First-principles data

hydrogen interstitial in low-density a-InGaZnO4 with a density of 4.75 g cm⁻³, 168-atom supercell, sample 1, EF at the CBM, referenced to ½H2 / HSE06 (relaxed in HSE06) (remark: a learned potential made the glass; the activation energy is too high, to judge by measurements) / lowest formation energy plus long-range migration barrier (charge +1): 0.56 eV
zinc-blende Si0.5Ge0.5 (F-43m, No. 216), substitutional boron on the germanium site paired with the silicon vacancy (BGe–VSi), an ordered alloy, charge 0, spin 1/2, about Cs symmetry, nucleus: Ge with 3 Si at 2.41 to 2.48 Å, 3.69 Å from the atom with the most spin, mean of 2 alike / HSE06 (remark: rough, as it's sensitive to the k-mesh; the isotropic part lacks core polarization) / isotropic ⁷³Ge hyperfine coupling a: -32.8 MHz / axial ⁷³Ge hyperfine coupling b (A∥ = a + 2b): -1.93 MHz